Simulation summary

r2SCAN+D3(BJ)-ATM predicts that a substitutional Si impurity at the As site (site 2 of 5) in In4Al3P2As5 in P1, triclinic (1 in 10) (remark: doubtful) has a ΔE_sub of 1.92 eV.
GAM predicts that a substitutional Pt impurity at the Cu site in Mo6IrCu in Pm-3, cubic (1 in 4) has a ΔE_sub of -0.92 eV.
SevenNet-l3i5 (machine-learned potential) gives Se substituting for P (site 5 of 5) in Al6P5Sb in P3m1 (1 in 15) a ΔE_sub of -0.15 eV.
MACE-MPA-0 (machine-learned potential) gives CuGaSnSiO6 in R3, rhombohedral a ΔEf of -1.81 eV atom⁻¹.
LAK gives CoNi3Si8 in Cmmm, orthorhombic an electronic density of states near the Fermi level (within about 0.4 eV) of 0.154 states/eV per atom.
DFT (PBEsol) gives Cu2NiAl3 in P4/mmm, tetragonal an electronic density of states near the Fermi level (within about 0.4 eV) of 0.225 states/eV per atom.
r2SCAN+rVV10 predicts that Hf2Ti2NiPd in Pmn2_1, orthorhombic has an electronic density of states near the Fermi level (within about 0.4 eV) of 0.901 states/eV per atom and a ΔE_mix vs. Pnma HfTiNi and Pnma HfTiPd of 7.893 meV atom⁻¹.
r2SCAN meta-GGA predicts that a neutral missing S atom (site 1 of 8) in Ti2SnPtS8 in P3m1, trigonal (36-atom cell) has a net μ_spin per cell of 2 μ_B and a maximum local spin moment of 0.571 μ_B.
DFT (PBEsol) gives neutral Te on the Se site in ordered YTe0.5Se0.5 in P6_3/mmc, hexagonal (32-atom cell, from the pure elements) a formation energy of 1.20 eV.
AM05 predicts that the (100) surface of SrScAgTe3 in P21/m (16.2 Å film) has an electron affinity (EA) of 4.48 eV.
HISS predicts that a (110) film of TiPt (about 8 Å thick) has a vacuum work function of 4.39 eV.
SevenNet-0 (machine-learned potential) predicts that Sn5Si3Ge2 in Cm has an incompressibility of 49 GPa.
HSE06 hybrid DFT predicts that the (100) surface of tetragonal Heusler MnRh2Sb (8.2 Å film) has a total magnetic moment per atom of 1.20 Bohr magnetons per atom.
HSE06 hybrid DFT gives Li2CdSiSe4 in I-42m, tetragonal a V/N of 23.9 A^3/atom.
r2SCAN meta-GGA predicts that Sb substituting for Ge (site 1 of 4) in Ge4Si5C3 in P3m1 (1 in 12) has a ΔE_sub of 0.75 eV.
r2SCAN meta-GGA gives Zr2O in Pnnm, orthorhombic a V/N of 15.9 A^3/atom.
r2SCAN meta-GGA predicts that the (110) surface of Sc2RhPd in P4/mmm, tetragonal (11.3 Å film) has an electronic density of states near the Fermi level (within about 0.2 eV) of 0.602 states/eV per atom.
revTPSS predicts that the (010) surface of LiAlSe2 in Pna2_1, orthorhombic (12.4 Å film) (remark: doubtful: it includes the strain energy of another functional's geometry) has a surface energy per unit area of 0.45 J/m2.
vdW-DF3-opt1 predicts that a substitutional Bi impurity at the Si site in IrPtSi in F-43m, cubic (1 in 8) (remark: doubtful: it includes the strain energy of another functional's geometry) has a ΔE_sub of 4.34 eV.
HSE06 hybrid DFT gives the (10-10) surface of ScAg2InO4 in P-3m1 (11.2 Å film) an electron affinity (EA) of 4.07 eV.
r2SCAN meta-GGA predicts that Hf3ZrN in Pm-3m, cubic has a V/N of 18.3 A^3/atom.
DFT-LDA gives the (100) surface of MnAu3 in I4/mmm, tetragonal (6.0 Å film) a total magnetic moment per atom of 1.06 Bohr magnetons per atom.
PET-OMat-S (machine-learned potential) predicts that FeCuIr4Al8 in Pmmm has a polycrystalline transverse sound velocity of 2.967 km/s and a θD from elastic constants of 400.7 K.
DFT-LDA gives a neutral missing Ti atom in TiMoAl6 in P4/mmm, tetragonal (32-atom cell, from the pure elements) (remark: doubtful: it includes the strain energy of another functional's geometry) a formation energy of 3.02 eV.
HSE06 hybrid DFT gives Ta2PtGe2 in C2/m, monoclinic a V/N of 16.4 A^3/atom.
AM05 predicts that Cd substituting for Ti (site 2 of 2) in TiAl3 in I4/mmm (25% Cd) has an electronic density of states near the Fermi level (within about 0.4 eV) of 0.481 states/eV per atom.
BEEF-vdW predicts that Ti3Cu2O in P4132 (remark: doubtful: it includes the strain energy of another functional's geometry) has a ΔEf of -0.92 eV atom⁻¹.
HSE06 hybrid DFT gives the (110) surface of chalcopyrite CdSiSb2 (6.7 Å film) an ionization potential of 5.12 eV.
r2SCAN meta-GGA predicts that Sn substituting for Ga in CdGaSbTe in R3m (1 in 7) (remark: doubtful) has a ΔE_sub of 0.96 eV.
PET-OMat-S (machine-learned potential) gives a neutral missing Au atom (next to 3 Bi and 5 Sb) in In3Au4Sb3Bi2 in Cm, monoclinic (36-atom cell, from the pure elements) (remark: doubtful) a formation energy of 0.48 eV.
DFT (PBEsol) predicts that the (100) surface of Sn2Ge3SeTe4 in Imm2, orthorhombic (8.4 Å film) has an ionization potential of 4.40 eV.
r2SCAN meta-GGA gives Pd3S in Cmcm, orthorhombic a unit cell dimension a of 7.361 Å, a unit-cell parameter b of 5.352 Å and a lattice constant c of 6.407 Å.